Relaxed structures from a DFT study of dicobalt hexacarbonyl tert-butylacetylene adsorbed on bare Pd(111)

They can include metastable forms and reference structures, such as a clean host or a free molecule. Learned potentials proposed many of the starting structures, and made any amorphous part.

A slab (C12Co2H10O6Pd100), relaxed in r2SCAN+rVV10 with the first 50 atoms held:
130
Lattice="13.7546 0 0 -6.8773 11.9119 0 0 0 31" pbc="T T F"
Pd 0 1.589 5
Pd 2.751 1.589 5
Pd 5.502 1.589 5
Pd 8.253 1.589 5
Pd 11.004 1.589 5
Pd -1.375 3.971 5
Pd 1.376 3.971 5
Pd 4.127 3.971 5
Pd 6.878 3.971 5
Pd 9.629 3.971 5
Pd -2.751 6.354 5
Pd 0 6.354 5
Pd 2.751 6.354 5
Pd 5.502 6.354 5
Pd 8.253 6.354 5
Pd -4.126 8.736 5
Pd -1.375 8.736 5
Pd 1.376 8.736 5
Pd 4.127 8.736 5
Pd 6.878 8.736 5
Pd -5.502 11.118 5
Pd -2.751 11.118 5
Pd 0 11.118 5
Pd 2.751 11.118 5
Pd 5.502 11.118 5
Pd 1.376 0.795 7.246
Pd 4.127 0.795 7.246
Pd 6.878 0.795 7.246
Pd 9.629 0.795 7.246
Pd 12.38 0.795 7.246
Pd 0 3.177 7.246
Pd 2.751 3.177 7.246
Pd 5.502 3.177 7.246
Pd 8.253 3.177 7.246
Pd 11.004 3.177 7.246
Pd -1.375 5.559 7.246
Pd 1.376 5.559 7.246
Pd 4.127 5.559 7.246
Pd 6.878 5.559 7.246
Pd 9.629 5.559 7.246
Pd -2.751 7.942 7.246
Pd 0 7.942 7.246
Pd 2.751 7.942 7.246
Pd 5.502 7.942 7.246
Pd 8.253 7.942 7.246
Pd -4.126 10.324 7.246
Pd -1.375 10.324 7.246
Pd 1.376 10.324 7.246
Pd 4.127 10.324 7.246
Pd 6.878 10.324 7.246
Pd 0.011 0.011 9.488
Pd 8.275 -0.001 9.469
Pd 11.02 0.018 9.5
Pd -1.359 2.374 9.51
Pd 1.381 2.382 9.506
Pd 4.141 2.379 9.467
Pd 6.9 2.38 9.47
Pd 9.658 2.382 9.514
Pd -2.727 4.749 9.506
Pd 8.29 4.75 9.497
Pd 0.025 4.756 9.517
Pd 2.749 4.75 9.5
Pd 5.52 4.756 9.467
Pd -4.083 7.119 9.512
Pd -1.355 7.128 9.504
Pd 1.359 7.122 9.526
Pd 4.126 7.131 9.471
Pd 6.902 7.13 9.469
Pd -5.487 9.517 9.466
Pd -2.739 9.521 9.46
Pd 0.015 9.523 9.463
Pd 2.761 9.522 9.469
Pd 5.513 9.521 9.461
Pd -4.119 11.906 9.463
Pd -1.36 11.91 9.464
Pd 2.81 1.555 11.716
Pd 5.539 1.58 11.72
Pd 8.264 1.573 11.729
Pd -1.303 3.942 11.713
Pd 4.196 3.972 11.724
Pd 6.888 3.973 11.726
Pd 2.776 6.367 11.745
Pd 5.527 6.351 11.724
Pd 8.268 6.373 11.741
Pd -4.109 8.736 11.726
Pd 1.408 8.737 11.733
Pd 4.151 8.707 11.727
Pd 6.899 8.709 11.723
Pd -1.352 8.788 11.701
Pd 5.523 11.041 11.714
Pd -5.468 11.069 11.719
Pd -2.724 11.123 11.708
Pd 0.036 11.127 11.715
Pd 2.768 11.073 11.731
Pd 0.03 1.511 11.827
Pd 9.615 3.99 11.835
Pd 11.015 1.517 11.867
Pd 1.481 3.966 11.851
Pd -2.725 6.382 11.86
Pd -0.004 6.407 11.932
C -1.478 6.12 13.437
C -1.304 4.712 13.582
H -2.015 8.932 13.681
C 0.34 1.282 13.764
C 1.853 3.722 13.782
C 9.414 3.936 13.819
C 10.706 1.422 13.858
Co 11.147 3.25 13.913
Co 0.075 3.112 13.994
H -0.246 8.632 13.989
O 0.589 0.295 14.348
H -0.361 4.666 14.298
O 2.819 3.941 14.404
C -1.264 8.499 14.377
O 10.43 0.471 14.478
O 8.497 4.247 14.473
H -3.733 7.297 14.454
C -1.576 7.035 14.671
C -3.017 6.95 15.207
H -1.35 9.099 15.287
H 0.43 6.523 15.38
H -3.283 5.932 15.487
C 11.128 3.305 15.635
C 0.253 2.906 15.709
C -0.597 6.557 15.757
H -0.869 5.575 16.147
H -3.108 7.587 16.09
H -0.622 7.257 16.594
O 0.438 2.751 16.824
O 11.059 3.344 16.778

A slab (C12Co2H10O6Pd100), relaxed in r2SCAN+rVV10 with the first 50 atoms held:
130
Lattice="13.7546 0 0 -6.8773 11.9119 0 0 0 31" pbc="T T F"
Pd 0 1.589 5
Pd 2.751 1.589 5
Pd 5.502 1.589 5
Pd 8.253 1.589 5
Pd 11.004 1.589 5
Pd -1.375 3.971 5
Pd 1.376 3.971 5
Pd 4.127 3.971 5
Pd 6.878 3.971 5
Pd 9.629 3.971 5
Pd -2.751 6.354 5
Pd 0 6.354 5
Pd 2.751 6.354 5
Pd 5.502 6.354 5
Pd 8.253 6.354 5
Pd -4.126 8.736 5
Pd -1.375 8.736 5
Pd 1.376 8.736 5
Pd 4.127 8.736 5
Pd 6.878 8.736 5
Pd -5.502 11.118 5
Pd -2.751 11.118 5
Pd 0 11.118 5
Pd 2.751 11.118 5
Pd 5.502 11.118 5
Pd 1.376 0.795 7.246
Pd 4.127 0.795 7.246
Pd 6.878 0.795 7.246
Pd 9.629 0.795 7.246
Pd 12.38 0.795 7.246
Pd 0 3.177 7.246
Pd 2.751 3.177 7.246
Pd 5.502 3.177 7.246
Pd 8.253 3.177 7.246
Pd 11.004 3.177 7.246
Pd -1.375 5.559 7.246
Pd 1.376 5.559 7.246
Pd 4.127 5.559 7.246
Pd 6.878 5.559 7.246
Pd 9.629 5.559 7.246
Pd -2.751 7.942 7.246
Pd 0 7.942 7.246
Pd 2.751 7.942 7.246
Pd 5.502 7.942 7.246
Pd 8.253 7.942 7.246
Pd -4.126 10.324 7.246
Pd -1.375 10.324 7.246
Pd 1.376 10.324 7.246
Pd 4.127 10.324 7.246
Pd 6.878 10.324 7.246
Pd 0.019 0.013 9.502
Pd 11.023 0.004 9.48
Pd -1.338 2.385 9.484
Pd 1.39 2.379 9.522
Pd 4.142 2.371 9.471
Pd 6.895 2.375 9.47
Pd 9.644 2.389 9.469
Pd 2.741 4.734 9.506
Pd -2.724 4.765 9.523
Pd 0.017 4.752 9.515
Pd 5.512 4.752 9.471
Pd 8.278 4.755 9.482
Pd -4.093 7.127 9.507
Pd -1.365 7.129 9.507
Pd 1.375 7.121 9.483
Pd 4.137 7.129 9.463
Pd 6.898 7.135 9.468
Pd -5.485 9.521 9.471
Pd -2.737 9.517 9.47
Pd 0.018 9.515 9.474
Pd 2.763 9.512 9.476
Pd 5.52 9.523 9.466
Pd -4.112 11.904 9.471
Pd -1.356 11.901 9.469
Pd 1.397 11.902 9.472
Pd 11.028 1.503 11.69
Pd 2.821 1.556 11.734
Pd 5.544 1.566 11.727
Pd 8.27 1.563 11.724
Pd 4.184 3.946 11.734
Pd 6.906 3.946 11.73
Pd -1.362 3.963 11.749
Pd 2.833 6.341 11.713
Pd 5.54 6.327 11.728
Pd 8.244 6.343 11.738
Pd -4.117 8.739 11.734
Pd -1.357 8.749 11.721
Pd 1.437 8.736 11.738
Pd 4.175 8.704 11.728
Pd 6.908 8.704 11.732
Pd 5.538 11.045 11.729
Pd -5.454 11.073 11.733
Pd -2.709 11.104 11.723
Pd 0.037 11.105 11.728
Pd 2.781 11.082 11.73
Pd 9.615 3.966 11.771
Pd 0.062 6.36 11.794
Pd 0.07 1.51 11.865
Pd 1.43 3.953 11.897
Pd -2.776 6.38 11.893
H 11.066 2.126 13.439
C 11.591 3.136 13.369
C 0.075 6.908 13.674
C 0.122 1.365 13.856
C 1.526 3.938 13.886
C -2.816 6.647 13.889
Co -1.297 5.595 14.038
Co -0.212 3.221 14.069
H 8.939 3.195 14.198
O 0.762 7.726 14.168
O 0.293 0.397 14.487
C -2.225 3.914 14.491
O 2.449 4.314 14.501
O -3.594 7.265 14.505
H 9.019 4.876 14.769
C 9.146 3.833 15.068
H 10.443 1.419 15.168
C 10.56 3.568 15.63
C -0.888 5.998 15.668
C 0.069 3.114 15.77
H 8.4 3.607 15.834
C 10.656 2.081 16.011
H 11.639 1.825 16.407
H -3.157 5.473 16.683
O -0.53 6.34 16.698
H 9.917 1.865 16.784
O 0.296 3.036 16.887
C 10.735 4.411 16.89
H -2.046 4.259 17.355
H 9.976 4.12 17.618

A slab (Pd100), relaxed in r2SCAN+rVV10 with the first 50 atoms held:
100
Lattice="13.7546 0 0 -6.8773 11.9119 0 0 0 24" pbc="T T F"
Pd 0 1.589 5
Pd 2.751 1.589 5
Pd 5.502 1.589 5
Pd 8.253 1.589 5
Pd 11.004 1.589 5
Pd -1.375 3.971 5
Pd 1.376 3.971 5
Pd 4.127 3.971 5
Pd 6.878 3.971 5
Pd 9.629 3.971 5
Pd -2.751 6.354 5
Pd 0 6.354 5
Pd 2.751 6.354 5
Pd 5.502 6.354 5
Pd 8.253 6.354 5
Pd -4.126 8.736 5
Pd -1.375 8.736 5
Pd 1.376 8.736 5
Pd 4.127 8.736 5
Pd 6.878 8.736 5
Pd -5.502 11.118 5
Pd -2.751 11.118 5
Pd 0 11.118 5
Pd 2.751 11.118 5
Pd 5.502 11.118 5
Pd 1.376 0.795 7.246
Pd 4.127 0.795 7.246
Pd 6.878 0.795 7.246
Pd 9.629 0.795 7.246
Pd 12.38 0.795 7.246
Pd 0 3.177 7.246
Pd 2.751 3.177 7.246
Pd 5.502 3.177 7.246
Pd 8.253 3.177 7.246
Pd 11.004 3.177 7.246
Pd -1.375 5.559 7.246
Pd 1.376 5.559 7.246
Pd 4.127 5.559 7.246
Pd 6.878 5.559 7.246
Pd 9.629 5.559 7.246
Pd -2.751 7.942 7.246
Pd 0 7.942 7.246
Pd 2.751 7.942 7.246
Pd 5.502 7.942 7.246
Pd 8.253 7.942 7.246
Pd -4.126 10.324 7.246
Pd -1.375 10.324 7.246
Pd 1.376 10.324 7.246
Pd 4.127 10.324 7.246
Pd 6.878 10.324 7.246
Pd -1.357 2.372 9.477
Pd 1.396 2.372 9.477
Pd 4.146 2.372 9.479
Pd 6.896 2.372 9.479
Pd 9.646 2.372 9.477
Pd -2.732 4.754 9.477
Pd 0.019 4.754 9.476
Pd 2.771 4.755 9.478
Pd 5.521 4.755 9.479
Pd 8.271 4.755 9.478
Pd -4.109 7.138 9.478
Pd -1.357 7.138 9.477
Pd 1.395 7.138 9.477
Pd 4.146 7.137 9.479
Pd 6.896 7.138 9.479
Pd -5.483 9.519 9.479
Pd -2.732 9.52 9.479
Pd 0.019 9.52 9.479
Pd 2.77 9.519 9.479
Pd 5.521 9.519 9.48
Pd -6.858 11.901 9.478
Pd -4.107 11.901 9.479
Pd -1.356 11.902 9.479
Pd 1.394 11.901 9.479
Pd 4.146 11.901 9.478
Pd 0.041 1.566 11.735
Pd 2.792 1.566 11.738
Pd 5.543 1.566 11.739
Pd 8.293 1.566 11.738
Pd 11.045 1.566 11.734
Pd -1.334 3.948 11.736
Pd 1.417 3.948 11.734
Pd 4.168 3.948 11.738
Pd 6.919 3.949 11.739
Pd 9.669 3.949 11.735
Pd -2.71 6.331 11.734
Pd 0.041 6.331 11.732
Pd 2.792 6.331 11.738
Pd 5.543 6.331 11.739
Pd 8.293 6.331 11.738
Pd -4.085 8.713 11.739
Pd -1.334 8.714 11.738
Pd 1.416 8.713 11.738
Pd 4.167 8.713 11.739
Pd 6.919 8.713 11.74
Pd -5.461 11.095 11.739
Pd -2.71 11.096 11.74
Pd 0.041 11.096 11.739
Pd 2.792 11.095 11.738
Pd 5.543 11.095 11.739

The free adsorbate (C12Co2H10O6), relaxed in r2SCAN+rVV10:
30
C12Co2H10O6
C -1.539 1.859 1.431
C -0.425 1.876 0.38
C -0.967 2.468 -0.928
C 0.753 2.727 0.882
C 0.097 0.508 0.143
C 1.081 -0.28 0.072
Co -0.691 -1.354 -0.335
C -1.592 -1.401 1.186
O -2.266 -1.449 2.112
C -0.974 -3.031 -0.733
O -1.204 -4.122 -0.995
C -1.368 -0.72 -1.838
O -1.91 -0.358 -2.781
Co 1.801 -2.025 -0.301
C 3.274 -2.953 -0.438
O 4.254 -3.535 -0.521
C 1.273 -2.801 1.199
O 0.966 -3.389 2.131
C 1.506 -1.968 -2.046
O 1.366 -2.021 -3.18
H -1.873 2.881 1.621
H -1.19 1.43 2.372
H -2.394 1.279 1.083
H -1.837 1.915 -1.28
H -1.269 3.503 -0.756
H -0.209 2.455 -1.712
H 1.155 2.324 1.812
H 1.554 2.757 0.141
H 0.415 3.749 1.065
H 2.21 -0.322 0.212

A slab (C12Co2H10O6Pd100), relaxed in rev-vdW-DF2 with the first 50 atoms held:
130
Lattice="13.844 0 0 -6.922 11.9893 0 0 0 31.2015" pbc="T T F"
Pd 0 1.599 5.032
Pd 2.769 1.599 5.032
Pd 5.538 1.599 5.032
Pd 8.307 1.599 5.032
Pd 11.076 1.599 5.032
Pd -1.384 3.997 5.032
Pd 1.385 3.997 5.032
Pd 4.154 3.997 5.032
Pd 6.923 3.997 5.032
Pd 9.692 3.997 5.032
Pd -2.769 6.395 5.032
Pd 0 6.395 5.032
Pd 2.769 6.395 5.032
Pd 5.538 6.395 5.032
Pd 8.307 6.395 5.032
Pd -4.153 8.793 5.032
Pd -1.384 8.793 5.032
Pd 1.385 8.793 5.032
Pd 4.154 8.793 5.032
Pd 6.923 8.793 5.032
Pd -5.538 11.19 5.032
Pd -2.769 11.19 5.032
Pd 0 11.19 5.032
Pd 2.769 11.19 5.032
Pd 5.538 11.19 5.032
Pd 1.385 0.8 7.293
Pd 4.154 0.8 7.293
Pd 6.923 0.8 7.293
Pd 9.692 0.8 7.293
Pd 12.46 0.8 7.293
Pd 0 3.198 7.293
Pd 2.769 3.198 7.293
Pd 5.538 3.198 7.293
Pd 8.307 3.198 7.293
Pd 11.075 3.198 7.293
Pd -1.384 5.595 7.293
Pd 1.385 5.595 7.293
Pd 4.154 5.595 7.293
Pd 6.923 5.595 7.293
Pd 9.692 5.595 7.293
Pd -2.769 7.994 7.293
Pd 0 7.994 7.293
Pd 2.769 7.994 7.293
Pd 5.538 7.994 7.293
Pd 8.307 7.994 7.293
Pd -4.153 10.391 7.293
Pd -1.384 10.391 7.293
Pd 1.385 10.391 7.293
Pd 4.154 10.391 7.293
Pd 6.923 10.391 7.293
Pd 0.008 0.014 9.55
Pd 5.55 -0.001 9.524
Pd 8.326 0 9.527
Pd 4.165 2.396 9.526
Pd 6.941 2.396 9.528
Pd 5.552 4.791 9.524
Pd 4.149 7.18 9.532
Pd 6.942 7.179 9.529
Pd -5.526 9.579 9.524
Pd -2.761 9.584 9.519
Pd 0.013 9.586 9.521
Pd 2.777 9.584 9.527
Pd 5.545 9.585 9.522
Pd -4.148 11.986 9.522
Pd 11.089 0.021 9.562
Pd -1.37 2.39 9.577
Pd 1.386 2.399 9.569
Pd 9.719 2.399 9.575
Pd -2.748 4.78 9.568
Pd 0.021 4.788 9.579
Pd 2.762 4.782 9.561
Pd 8.341 4.782 9.556
Pd -4.113 7.167 9.57
Pd -1.368 7.174 9.561
Pd 1.365 7.169 9.584
Pd 2.822 1.567 11.786
Pd 5.568 1.592 11.792
Pd 8.312 1.583 11.796
Pd -1.317 3.975 11.79
Pd 4.216 3.999 11.787
Pd 6.925 4 11.791
Pd 2.786 6.41 11.814
Pd 5.556 6.395 11.796
Pd 8.316 6.417 11.807
Pd -4.141 8.794 11.796
Pd -1.368 8.846 11.765
Pd 1.409 8.795 11.801
Pd 4.171 8.768 11.799
Pd 6.938 8.77 11.794
Pd -5.506 11.143 11.782
Pd 2.778 11.148 11.795
Pd 5.553 11.119 11.782
Pd -2.747 11.196 11.78
Pd 0.029 11.2 11.786
Pd 0.028 1.523 11.911
Pd 1.486 3.994 11.934
Pd 9.668 4.02 11.911
Pd -2.747 6.427 11.931
Pd 11.08 1.531 11.952
Pd -0.014 6.451 12.004
C -1.504 6.172 13.534
C -1.31 4.766 13.662
H -1.957 9.005 13.771
C 0.33 1.298 13.864
C 1.848 3.766 13.885
C 9.444 3.938 13.903
C 10.816 1.443 13.964
Co 11.208 3.296 13.988
Co 0.061 3.142 14.08
H -0.203 8.651 14.148
H -0.38 4.708 14.402
O 0.571 0.319 14.476
O 2.801 4.001 14.533
H -3.76 7.422 14.515
C -1.243 8.544 14.5
O 10.583 0.5 14.623
O 8.519 4.215 14.575
C -1.607 7.084 14.776
C -3.067 7.037 15.281
H -1.35 9.147 15.415
H -3.375 6.017 15.542
H 0.38 6.524 15.537
C 11.174 3.367 15.723
C 0.233 2.939 15.807
C -0.663 6.575 15.887
H -3.157 7.667 16.179
H -0.967 5.591 16.269
H -0.696 7.275 16.735
O 0.418 2.785 16.931
O 11.083 3.408 16.872

A slab (C12Co2H10O6Pd100), relaxed in vdW-DF2 with the first 50 atoms held:
130
Lattice="14.4602 0 0 -7.2301 12.5229 0 0 0 32.5903" pbc="T T F"
Pd 0 1.671 5.256
Pd 2.892 1.671 5.256
Pd 5.784 1.671 5.256
Pd 8.676 1.671 5.256
Pd 11.569 1.671 5.256
Pd -1.445 4.175 5.256
Pd 1.447 4.175 5.256
Pd 4.339 4.175 5.256
Pd 7.231 4.175 5.256
Pd 10.123 4.175 5.256
Pd -2.892 6.68 5.256
Pd 0 6.68 5.256
Pd 2.892 6.68 5.256
Pd 5.784 6.68 5.256
Pd 8.676 6.68 5.256
Pd -4.338 9.184 5.256
Pd -1.445 9.184 5.256
Pd 1.447 9.184 5.256
Pd 4.339 9.184 5.256
Pd 7.231 9.184 5.256
Pd -5.784 11.688 5.256
Pd -2.892 11.688 5.256
Pd 0 11.688 5.256
Pd 2.892 11.688 5.256
Pd 5.784 11.688 5.256
Pd 1.447 0.836 7.618
Pd 4.339 0.836 7.618
Pd 7.231 0.836 7.618
Pd 10.123 0.836 7.618
Pd 13.015 0.836 7.618
Pd 0 3.34 7.618
Pd 2.892 3.34 7.618
Pd 5.784 3.34 7.618
Pd 8.676 3.34 7.618
Pd 11.569 3.34 7.618
Pd -1.445 5.844 7.618
Pd 1.447 5.844 7.618
Pd 4.339 5.844 7.618
Pd 7.231 5.844 7.618
Pd 10.123 5.844 7.618
Pd -2.892 8.349 7.618
Pd 0 8.349 7.618
Pd 2.892 8.349 7.618
Pd 5.784 8.349 7.618
Pd 8.676 8.349 7.618
Pd -4.338 10.854 7.618
Pd -1.445 10.854 7.618
Pd 1.447 10.854 7.618
Pd 4.339 10.854 7.618
Pd 7.231 10.854 7.618
Pd 5.797 -0.001 9.941
Pd 8.698 0.002 9.94
Pd 4.351 2.504 9.937
Pd 7.251 2.505 9.941
Pd 5.8 5.007 9.935
Pd 4.329 7.495 9.95
Pd 7.255 7.496 9.946
Pd -5.775 10 9.936
Pd -2.889 10.011 9.924
Pd 0.02 10.015 9.927
Pd 2.902 10.009 9.944
Pd 5.791 10.014 9.938
Pd -4.336 12.518 9.932
Pd 0.004 0.029 9.977
Pd 11.583 0.037 9.99
Pd -1.429 2.507 10.029
Pd 1.441 2.51 10.002
Pd 10.159 2.51 10.003
Pd -2.864 4.99 10.011
Pd 0.018 4.995 10.031
Pd 2.872 4.991 9.991
Pd 8.725 4.992 9.979
Pd -4.281 7.476 10.002
Pd -1.427 7.48 9.985
Pd 1.416 7.482 10.011
Pd -1.43 9.252 12.233
Pd 2.963 1.627 12.282
Pd 8.679 1.649 12.3
Pd 5.822 1.662 12.308
Pd 4.42 4.18 12.289
Pd 7.233 4.181 12.294
Pd 2.9 6.698 12.335
Pd 5.803 6.683 12.313
Pd 8.693 6.708 12.319
Pd -4.32 9.183 12.309
Pd 1.466 9.184 12.32
Pd 4.353 9.154 12.318
Pd 7.245 9.157 12.312
Pd -5.747 11.624 12.279
Pd 2.899 11.638 12.305
Pd 5.797 11.607 12.295
Pd -2.866 11.693 12.295
Pd 0.032 11.697 12.303
Pd -1.363 4.14 12.374
Pd 0.041 1.577 12.481
Pd 11.569 1.595 12.523
Pd 1.578 4.166 12.513
Pd 10.093 4.203 12.465
Pd -2.853 6.729 12.527
Pd -0.022 6.748 12.579
C -1.63 6.388 14.2
C -1.408 5.001 14.283
C 0.358 1.343 14.514
C 9.897 4.138 14.53
H -1.913 9.245 14.47
C 11.319 1.564 14.616
C 1.929 3.939 14.552
Co 0.144 3.215 14.747
Co 11.697 3.462 14.662
H -0.229 8.828 14.907
H -0.524 4.848 14.99
O 0.577 0.349 15.104
O 2.883 4.22 15.176
O 8.975 4.438 15.193
H -3.853 7.722 15.229
C -1.273 8.761 15.222
O 11.102 0.61 15.262
C -1.702 7.296 15.469
C -3.179 7.299 15.978
H -1.386 9.338 16.144
H -3.524 6.295 16.222
H 0.261 6.659 16.254
C 11.681 3.541 16.442
C 0.239 3.085 16.532
C -0.776 6.736 16.594
H -3.24 7.912 16.881
H -1.106 5.763 16.956
H -0.797 7.423 17.442
O 11.599 3.584 17.592
O 0.372 2.972 17.67

A slab (Pd100), relaxed in rev-vdW-DF2 with the first 50 atoms held:
100
Lattice="13.844 0 0 -6.922 11.9893 0 0 0 31.2015" pbc="T T F"
Pd 0 1.599 5.032
Pd 2.769 1.599 5.032
Pd 5.538 1.599 5.032
Pd 8.307 1.599 5.032
Pd 11.076 1.599 5.032
Pd -1.384 3.997 5.032
Pd 1.385 3.997 5.032
Pd 4.154 3.997 5.032
Pd 6.923 3.997 5.032
Pd 9.692 3.997 5.032
Pd -2.769 6.395 5.032
Pd 0 6.395 5.032
Pd 2.769 6.395 5.032
Pd 5.538 6.395 5.032
Pd 8.307 6.395 5.032
Pd -4.153 8.793 5.032
Pd -1.384 8.793 5.032
Pd 1.385 8.793 5.032
Pd 4.154 8.793 5.032
Pd 6.923 8.793 5.032
Pd -5.538 11.19 5.032
Pd -2.769 11.19 5.032
Pd 0 11.19 5.032
Pd 2.769 11.19 5.032
Pd 5.538 11.19 5.032
Pd 1.385 0.8 7.293
Pd 4.154 0.8 7.293
Pd 6.923 0.8 7.293
Pd 9.692 0.8 7.293
Pd 12.46 0.8 7.293
Pd 0 3.198 7.293
Pd 2.769 3.198 7.293
Pd 5.538 3.198 7.293
Pd 8.307 3.198 7.293
Pd 11.075 3.198 7.293
Pd -1.384 5.595 7.293
Pd 1.385 5.595 7.293
Pd 4.154 5.595 7.293
Pd 6.923 5.595 7.293
Pd 9.692 5.595 7.293
Pd -2.769 7.994 7.293
Pd 0 7.994 7.293
Pd 2.769 7.994 7.293
Pd 5.538 7.994 7.293
Pd 8.307 7.994 7.293
Pd -4.153 10.391 7.293
Pd -1.384 10.391 7.293
Pd 1.385 10.391 7.293
Pd 4.154 10.391 7.293
Pd 6.923 10.391 7.293
Pd -1.365 2.388 9.539
Pd 1.404 2.388 9.539
Pd 4.172 2.388 9.539
Pd 6.941 2.388 9.539
Pd 9.71 2.388 9.539
Pd -2.749 4.785 9.539
Pd 0.019 4.785 9.539
Pd 2.788 4.785 9.539
Pd 5.557 4.785 9.539
Pd 8.326 4.785 9.539
Pd -4.134 7.183 9.539
Pd -1.365 7.183 9.539
Pd 1.403 7.183 9.539
Pd 4.173 7.183 9.539
Pd 6.941 7.183 9.539
Pd -5.518 9.581 9.539
Pd -2.749 9.581 9.539
Pd 0.019 9.581 9.539
Pd 2.788 9.581 9.539
Pd 5.557 9.581 9.539
Pd -6.903 11.979 9.539
Pd -4.134 11.979 9.539
Pd -1.365 11.979 9.539
Pd 1.404 11.979 9.539
Pd 4.173 11.979 9.539
Pd 0.042 1.575 11.808
Pd 2.811 1.575 11.808
Pd 5.579 1.575 11.808
Pd 8.348 1.575 11.808
Pd 11.117 1.575 11.808
Pd -1.343 3.973 11.808
Pd 1.426 3.973 11.808
Pd 4.195 3.973 11.808
Pd 6.963 3.973 11.808
Pd 9.732 3.973 11.808
Pd -2.727 6.371 11.808
Pd 0.042 6.371 11.808
Pd 2.81 6.371 11.808
Pd 5.579 6.371 11.808
Pd 8.348 6.371 11.808
Pd -4.112 8.769 11.808
Pd -1.343 8.769 11.808
Pd 1.426 8.769 11.808
Pd 4.195 8.769 11.808
Pd 6.964 8.769 11.808
Pd -5.496 11.167 11.808
Pd -2.727 11.167 11.808
Pd 0.042 11.167 11.808
Pd 2.811 11.167 11.808
Pd 5.579 11.167 11.808

A slab (Pd100), relaxed in vdW-DF2 with the first 50 atoms held:
100
Lattice="14.4602 0 0 -7.2301 12.5229 0 0 0 32.5903" pbc="T T F"
Pd 0 1.671 5.256
Pd 2.892 1.671 5.256
Pd 5.784 1.671 5.256
Pd 8.676 1.671 5.256
Pd 11.569 1.671 5.256
Pd -1.445 4.175 5.256
Pd 1.447 4.175 5.256
Pd 4.339 4.175 5.256
Pd 7.231 4.175 5.256
Pd 10.123 4.175 5.256
Pd -2.892 6.68 5.256
Pd 0 6.68 5.256
Pd 2.892 6.68 5.256
Pd 5.784 6.68 5.256
Pd 8.676 6.68 5.256
Pd -4.338 9.184 5.256
Pd -1.445 9.184 5.256
Pd 1.447 9.184 5.256
Pd 4.339 9.184 5.256
Pd 7.231 9.184 5.256
Pd -5.784 11.688 5.256
Pd -2.892 11.688 5.256
Pd 0 11.688 5.256
Pd 2.892 11.688 5.256
Pd 5.784 11.688 5.256
Pd 1.447 0.836 7.618
Pd 4.339 0.836 7.618
Pd 7.231 0.836 7.618
Pd 10.123 0.836 7.618
Pd 13.015 0.836 7.618
Pd 0 3.34 7.618
Pd 2.892 3.34 7.618
Pd 5.784 3.34 7.618
Pd 8.676 3.34 7.618
Pd 11.569 3.34 7.618
Pd -1.445 5.844 7.618
Pd 1.447 5.844 7.618
Pd 4.339 5.844 7.618
Pd 7.231 5.844 7.618
Pd 10.123 5.844 7.618
Pd -2.892 8.349 7.618
Pd 0 8.349 7.618
Pd 2.892 8.349 7.618
Pd 5.784 8.349 7.618
Pd 8.676 8.349 7.618
Pd -4.338 10.854 7.618
Pd -1.445 10.854 7.618
Pd 1.447 10.854 7.618
Pd 4.339 10.854 7.618
Pd 7.231 10.854 7.618
Pd -1.422 2.492 9.965
Pd 1.47 2.492 9.965
Pd 4.362 2.492 9.965
Pd 7.254 2.492 9.965
Pd 10.146 2.492 9.965
Pd -2.868 4.996 9.965
Pd 0.024 4.996 9.965
Pd 2.916 4.996 9.965
Pd 5.808 4.996 9.965
Pd 8.7 4.996 9.965
Pd -4.314 7.501 9.965
Pd -1.422 7.501 9.964
Pd 1.47 7.501 9.964
Pd 4.362 7.501 9.964
Pd 7.254 7.501 9.964
Pd -5.76 10.005 9.965
Pd -2.868 10.005 9.965
Pd 0.024 10.005 9.965
Pd 2.916 10.005 9.965
Pd 5.808 10.005 9.965
Pd -7.206 12.51 9.965
Pd -4.314 12.51 9.964
Pd -1.422 12.51 9.964
Pd 1.47 12.51 9.964
Pd 4.362 12.51 9.964
Pd 0.053 1.64 12.34
Pd 2.945 1.64 12.339
Pd 5.837 1.64 12.339
Pd 8.729 1.64 12.339
Pd 11.621 1.64 12.339
Pd -1.394 4.145 12.339
Pd 1.499 4.145 12.34
Pd 4.391 4.145 12.34
Pd 7.283 4.145 12.339
Pd 10.175 4.145 12.339
Pd -2.839 6.649 12.34
Pd 0.053 6.65 12.339
Pd 2.945 6.65 12.339
Pd 5.837 6.649 12.339
Pd 8.729 6.649 12.34
Pd -4.285 9.154 12.339
Pd -1.393 9.154 12.339
Pd 1.499 9.154 12.339
Pd 4.391 9.154 12.339
Pd 7.283 9.154 12.339
Pd -5.731 11.659 12.339
Pd -2.839 11.659 12.339
Pd 0.053 11.659 12.339
Pd 2.945 11.659 12.339
Pd 5.837 11.659 12.339
